Calculated properties

Task: estimate the r2SCAN+U result for KTlPuBr6 (P-31c).
Answer: V_zz(Br) 13.6 ×10²¹ V/m², EFG asymmetry (Br) 0.40, absolute value of eQV_zz/h at the bromine nucleus 101 MHz and frequency of the uppermost Br NQR line 52.0 MHz

Q: What does HSE06 give for NaLuTe2 (No. 164)?
A: The calculated band gap E_g is 1.91 eV.

Q: What does r²SCAN give for Ti5Ge4 (No. 92)?
A: The Ti 3d projected DOS at the Fermi level (states/eV per Ti atom) is 1.05, the Ge 4s projected DOS at the Fermi level (states/eV per Ge atom) is 0.006 and the Ge 4p projected DOS at the Fermi level (states/eV per Ge atom) is 0.093.

Task: estimate the r²SCAN result for the 193Ir Mössbauer spectrum of HfNiIrAl (No. 216).
Answer: Ir isomer shift relative to Ir metal 1.34 mm/s